Calculated properties

CH(O)CH2CH2CHCHCH2CH2CH ring adsorbed on Rh(100) / optB88-vdW//rev-vdW-DF2 (remark: the same calculation in rev-vdW-DF2 missed its lab check) / formation energy (against H2O(g), CH4(g) and H2(g)) 6.43 eV